r2SCAN with HSE06 band edges predicts that a vacancy on the Te sublattice in BaW2TeO9 (No. 4) has a (+1/0) donor level above the valence band of 1.29 eV, a (+1/0) donor level below the conduction band of 3.32 eV, a (0/-2) transition level above the valence band of 2.08 eV, a (0/-2) transition level below the conduction band of 2.53 eV, a (-2/-4) transition level above the valence band of 2.37 eV and a (-2/-4) transition level below the conduction band of 2.25 eV. r2SCAN+rVV10 with HSE06 band edges gives As-site Sn in RbGe3As3 (No. 62) (direct coordinates 0.04 0.25 0.87, Wyckoff symbol 4c) a (0/-1) acceptor level above the valence band of 0.06 eV and a (0/-1) acceptor level below the conduction band of 1.16 eV. DFT-HSE06 gives N on O's site in Ba2CaPd3O6 (Fmmm) (site 16m at 0 0.12 0.19) a (0/-1) acceptor level above the valence band of 1.39 eV and a (0/-1) acceptor level below the conduction band of 1.67 eV. DFT-HSE06 predicts that a vacancy on the Hf sublattice in K2HfH6 (No. 189) has a (+4/+2) transition level above the valence band of 0.15 eV, a (+4/+2) transition level below the conduction band of 4.73 eV, a (+2/0) transition level above the valence band of 2.31 eV, a (+2/0) transition level below the conduction band of 2.57 eV, a (0/-2) transition level above the valence band of 3.86 eV and a (0/-2) transition level below the conduction band of 1.02 eV.